KLa2NbO6 (C2/m), +1% biaxial strain in the (001) plane by PBEsol -> elastic strain energy 1.890 meV/atom, average of the two in-plane principal stresses (tension taken as positive) 1.927 GPa
Al2BP3 (Imm2, orthorhombic), +2.25% biaxial strain in the (001) plane by PBEsol -> elastic strain energy 8.950 meV/atom, average of the two in-plane principal stresses (tension taken as positive) 3.635 GPa